Computed values

Task: estimate the rev-vdW-DF2 result for the CH3C(CH)OH adsorbate on Ni(111) (remark: this method missed its lab check).
Answer: formation energy taking CH4(g), H2O(g) and H2(g) as reference states 2.60 eV

Task: estimate the transition-state theory on rev-vdW-DF2//r2SCAN+rVV10 result for the reaction O-[C3H9Si]* + HfCpCl3 → O-Hf(C5H5)Cl2* + [C3H9Si]Cl (HfCpCl3 = trichloro(cyclopentadienyl)hafnium) at a full inhibitor layer of (dimethylamino)trimethylsilane (bound by SiMe3(NMe2) + H* → SiC3H9* + C2H7N; 2.5 per nm²) on OH-terminated amorphous HfO2 (6.7 OH nm⁻²) (1.19 nm² cell, gas at 10 Pa) (remark: not checked against measurements; from a constrained structure, not a true saddle; one patch of a glass that a learned potential made; the products lie above the transition state; with estimated vibrations).
Answer: Arrhenius activation energy at 250 °C, relative to the adsorbed state 0.81 eV, log10 k_fwd (k_fwd in s⁻¹, adsorbed reactant) at 250 °C 4.2 and log10 γ (γ = reaction probability per collision) at 250 °C -8.6

Q: What does PBEsol ΔSCF on r2SCAN+rVV10 geometries give for diamond(111), with one H on each top C atom?
A: The C 1s core-level binding energy of an interior atom about 2 Å below the surface (relative to vacuum, calibrated against one experimental peak) is 288.37 eV.

Q: What does DFT (r2SCAN) give for an O atom (bonded to 3 In; 3.33 Å from the defect) at interstitial H (charge -1; as a hydroxyl; nearest metals Zn at 2.6 Å, In at 2.7 Å, In at 2.7 Å, Zn at 2.9 Å and In at 2.9 Å) in amorphous oxide with a metal composition of In:Ga:Zn = 2:1:2 (remark: such values missed their lab check; a learned potential made the glass; it may ionize in a larger cell; metals trap two of the electrons, and in HSE06 such forms are almost never as stable as charge +1)?
A: The nuclear quadrupole coupling constant C_Q of ¹⁷O is 3.60 MHz and the EFG asymmetry parameter η is 0.85.

Q: What does RPBE//r2SCAN+rVV10 give for the ligand transfer F* + Al(C2H5)3 → C2H5* + AlF(C2H5)2, which hands C2H5 to a top Zn atom (originally bonded to 4 F and 1 O) on fluorinated wurtzite ZnO(10-10), with 11.9 F per nm² (1.34 nm² cell) (remark: r2SCAN+rVV10 missed its lab check on barriers; a higher saddle may lie on the way; a lower path may exist; the surface is metastable, as it has a lower form)?
A: The ETS − E_separated reactants is 0.17 eV.

Task: estimate the HISS result for Be on Al's site next to a vacancy of Al in wurtzite AlN (space group P63mc) (net spin 0 μB at charge -2 and 1 μB at charge -3) (remark: the spin is unsure; may be a broken-symmetry spin state; the pair isn't bound at some charges; from an extrapolated curve; such barriers missed their lab check, and real ones can be far lower).
Answer: classical hole trapping barrier from configuration-coordinate potential energy curves, defect charge -3 before capture 1.94 eV

Task: estimate the LAK on r2SCAN geometries result for diamond-structure Si (Fd-3m) in which In replaces 1.56% of the atoms (N_In = 7.7×10²⁰ cm⁻³) (periodic array of neutral dopants, at the undoped r2SCAN lattice, no spin-orbit coupling) (remark: not checked against measurements).
Answer: free-hole-to-acceptor ratio p/NA 1

Q: What does hybrid DFT (HSE06) give for La3Pd4 (space group R-3) (r2SCAN structure)?
A: The mean Fermi velocity vF is 3.81 ×10⁵ m/s.

Task: estimate the BEEF-vdW on rev-vdW-DF2 geometries result for an ordered monolayer of the alcohol C18H38O (R-OH → RO* + ½ H2, R = octadecyl) on bare Mo(110) (remark: this kind of calculation missed its lab check).
Answer: SAM packing density with the lowest energy per adsorbate (3.58 vs 4.09 vs 4.77) 3.58 molecules/nm²

Q: What does PBE0-D3(BJ)//ωB97X-D3(BJ) give for the gas-phase dissociation MoMeF3 → MoMeF2 + F (remark: not checked against measurements)?
A: The bond cleavage energy at 0 K is 4.97 eV.

Task: estimate the ωB97M-V//ωB97X-D3(BJ) result for gaseous Mo(EtCp)(CO)2 (name: dicarbonyl(ethylcyclopentadienyl)molybdenum).
Answer: energy of the relaxed anion relative to the anion at the neutral geometry -0.21 eV

Task: estimate the rev-vdW-DF2 result for CH4 adspecies on the Si-terminated (011) surface of IrSi (cell axes b < a < c).
Answer: d(C–H) in the adsorbate 1.10 Å

Task: estimate the DFT (r2SCAN) result for polar orthorhombic ZrO2 (space group 29) with cation-site B at 6.25% and compensating O vacancies on 1.56% of the O sublattice (stress-free, one quasi-random Zr30B2O63 cell) (remark: not checked against measurements).
Answer: a 5.281 Å, b-axis lattice parameter 5.058 Å and c lattice parameter 5.103 Å

Task: estimate the hybrid DFT (HSE06) result for a Si dangling bond (backed by two Si and one O) with added H near the interface of HfO2/SiO2 on Si(001) (model 2) (0.6 Å into the Si from interface 1, the upper (001) face of Si against SiO2) (remark: one site in one model; shallow levels aren't counted; a lower structure may be missing).
Answer: stable charge q for EV ≤ EF ≤ EC of Si 0.00 e

Q: What does PBE0-D3(BJ)//ωB97X-D3(BJ) give for gaseous TiCl2(NMe2)⁻ (triplet, anion of: dichloro(dimethylamido)titanium) (remark: the singlet is spin-contaminated, so the true gap may differ much)?
A: The relative electronic energy of the singlet (triplet = 0) is 0.24 eV.

Q: What does PBEsol on rescaled r2SCAN geometries give for interstitial B (B(i)) in Ru (ruthenium) (space group P63/mmc) (under 1 bar each of B2H6 and H2, if no compound forms) (remark: the same calculation in r2SCAN missed its lab check on heats of solution)?
A: The common logarithm of the equilibrium B-to-host atom ratio in solid solution at 100 °C is -7.2.

Task: estimate the HISS result for an O vacancy in the near-interface region of SiO2 on strained Si0.75Ge0.25(001) (matched to Si) (5.7 Å into the amorphous SiO2 from interface 1, total charge 0, reaction: Si-Si + H2O → Si-OH + H-Si) (remark: one path at one site in one model; not checked against measurements).
Answer: forward energy barrier 1.19 eV, backward barrier 3.40 eV and reaction energy -2.20 eV

Task: estimate the DFT (PBEsol) result for the (31-41) TB in WC (WC type) (remark: not checked against measurements).
Answer: W_sep (work of separation) 5.04 J m-2

Task: estimate the DFT (r2SCAN) result for F migration by the interstitial mechanism in BN (space group F-43m) (path: the lowest for long-range travel, charge +1) (remark: depends on the cell's size; not checked against measurements).
Answer: activation energy for migration 1.43 eV, pressure derivative of the migration barrier, dE_m/dP 2.4 Å^3, lowest slope of migration energy vs. tensile biaxial strain in the (001) plane among hop orientations -137 meV/%, rate of change of the diffusion barrier with equibiaxial tensile strain in the (001) plane, highest value over orientations -3 meV/%, min. dE_m/dε over orientations (uniaxial stress ∥ [110], tensile ε > 0) -183 meV/% and upper limit over orientations of the slope of hopping barrier versus tensile strain, uniaxial loading along [110] 180 meV/%

Task: estimate the DFT (r2SCAN) result for Re3Ge7 (space group Cmcm) (r2SCAN structure, axes a < b < c).
Answer: G/A (ballistic) across (111) 0.149 ×10¹⁵ S/m²

Q: What does optB88-vdW on rev-vdW-DF2 geometries give for an ordered monolayer of the thiol C8H18S (R-SH → RS* + ½ H2, R = octyl) on clean Rh(111) single-crystal surface (4.02 molecules per nm², 1 per cell) (remark: not checked against measurements; noisy by about 0.05 eV)?
A: The work function of the unfunctionalized surface is 5.45 eV.

Q: What does binary-encounter-Bethe (BEB) theory on Hartree-Fock orbitals with an ωB97M-V threshold give for gaseous RuMeCl3 (name: trichloro(methyl)ruthenium) (remark: not checked against measurements; Hartree-Fock's electronic state may differ from DFT's; a ground state's spin is unsure)?
A: The total cross section for ionization by electron impact at 70 eV is 16.6 Å², the total cross section for ionization by electron impact at 100 eV is 16.2 Å², the total cross section for ionization by electron impact at 200 eV is 12.9 Å², the total cross section for ionization by electron impact at 500 eV is 7.56 Å² and the total cross section for ionization by electron impact at 1000 eV is 4.58 Å².

Q: What does optB86b-vdW give for monolayer MgCl2 on monolayer H-MoTe2 in antiparallel AbA AcB stacking (sites lettered from the bottom, anions in capitals, strained to a common lattice) (remark: not checked against measurements)?
A: The dipole potential step (upper vacuum relative to lower vacuum) is 107.8 mV.

Q: What does RPBE//rev-vdW-DF2 give for the reaction Ir(C2H4)(Cp)* → Ir(C2H4)* + (Cp)* on Ir(211) (remark: no saddle, as the path falls straight to the products; the top lies below the separated reactants or products)?
A: The maximum energy along the proposed reaction path, relative to the adsorbed reactant is -0.06 eV.

Task: estimate the DFT (PBEsol) result for the D022 Al3Nb(112) / 7.3 F atoms per nm² / D022 Al3Nb(112) junction (listed from the bottom up, close-packed rows parallel, the two leads aligned) (remark: the same calculation in r2SCAN missed its lab check; an idealized interface; the parted faces rebuild; a lower structure may exist).
Answer: W_sep (weakest cleavage plane) 1.50 J m-2

Task: estimate the DFT (r2SCAN) result for an extra H atom in amorphous WSi2 (in one cell, at the highest saddle of the easiest endless path, with nearby atoms W 1.81, W 1.82, W 1.86 Å away, without zero-point energy) (remark: not checked against measurements; the chain of hops may not join up in DFT; for H in metallic glasses such barriers are mostly above the measured ones; a learned potential made the glass).
Answer: activation energy of permeability (per atom, from H2 gas) 1.08 eV and energy barrier to diffusion E_diff 1.06 eV

Q: What does DFT (r2SCAN) give for interstitial C (C(i)) in beta-gallium(III) oxide (space group C2/m) (net spin 1 μB at charge +3 and 0 μB at charge +2, in a metastable form at charge +3) (remark: one charge is never the lowest (negative U); the host also self-traps holes; such energies were too low in their lab check)?
A: The vertical photoionization energy for hole emission from charge state +3 is 2.27 eV.

Q: What does B2GP-PLYP-D3(BJ)//ωB97X-D3(BJ) give for the gas-phase dissociation Rh(acac)(chd) → Rh(acac) + chd (acac: acetylacetonato, chd: 1,3-cyclohexadiene) (remark: not checked against measurements; a ground state's spin is unsure)?
A: The bond cleavage energy at 0 K is 3.69 eV.

Q: What does PBEsol at r2SCAN's lattice give for the H–H complex (H(i)–H(i)) in cuprite copper(I) oxide (charge 0, C1 symmetry, local vibrational mode: the highest of 6 found about its light atoms, mainly a stretch of O-H) (remark: the structure may be metastable in r2SCAN; the defect has a further local mode, which wasn't calculated)?
A: The ω_harm is 3180 cm-1.

Q: What does ωB97M-V//r2SCAN+rVV10 give for the reaction [C2H3O2]* + Ru(chd)(CO)3 → [C2H3O2]Ru(chd)(CO)2* + CO (Ru(chd)(CO)3 = tricarbonyl(1,3-cyclohexadiene)ruthenium) at a full inhibitor layer of acetic acid (bound by AcOH + OH* → C2H3O2* + H2O; 3.4 per nm²) on amorphous SiO2 with 4.1 OH per nm² (1.45 nm² cell) (remark: not checked against measurements; from a constrained structure, not a true saddle; one patch of a glass that a learned potential made; the slab has a lower form)?
A: The energy of the transition state with respect to the separated reactants is 0.91 eV and the activation barrier relative to the adsorbed state is 1.71 eV.

Task: estimate the DFT (PBEsol) result for GaN (wurtzite), Mg content 16.7% and Hf content 16.7% of cation sites (stress-free, one quasi-random Ga32Mg8Hf8N48 cell) (remark: not checked against measurements).
Answer: longitudinal bulk acoustic wave velocity along the c axis, open circuit 6.37 km s⁻¹

Task: estimate the HSE06 ΔSCF on r2SCAN geometries result for an In atom (with a share of the trapped electrons; neighbours O at 2.06, 2.15 and 2.16 Å; nearest metal In at 2.87 Å; 1.28 Å from the defect) at an O vacancy holding one H (charge -1; as H on metal; the missing O was bonded to 2 In and 2 Zn; nearest metals In at 1.3 Å, In at 1.7 Å, In at 2.8 Å, Zn at 3.8 Å and Ga at 3.8 Å) in amorphous oxide with a metal composition of In:Ga:Zn = 3:1:2 (remark: not checked against measurements; a learned potential made the glass; metals trap two of the electrons, and in HSE06 such forms are almost never as stable as charge +1; without the cell's charged background, about 0.2 eV higher per unit of positive charge).
Answer: ΔBE(In 3d) relative to the In mean in the defect-free film -0.53 eV